[PBEsol] SrAg2SbAs [P4/nmm] (remark: without LO-TO splitting): top optical phonon = 179 cm⁻¹